DFT results

We ran optB88-vdW//r2SCAN+rVV10 on the reaction Ru(cymene)(chd) → C16H21Ru* + H* (by C-H scission; Ru(cymene)(chd) = (1,3-cyclohexadiene)(p-cymene)ruthenium) at a full inhibitor layer of acetic acid (bound by AcOH → C2H3O2* + ½ H2; 7.6 per nm²), less one molecule per cell, on bare Ru(0001) surface (A = 1.57 nm² per cell) (remark: not checked against measurements) and found that its saddle-point energy relative to the isolated reactants is 1.17 eV, its transition-state energy relative to the adsorbed state is 1.90 eV, its ΔETS = ETS(with inhibitor) − ETS(without inhibitor), best site on each surface is 2.91 eV and its reaction energy from the separated reactants to the adsorbed products is 0.80 eV.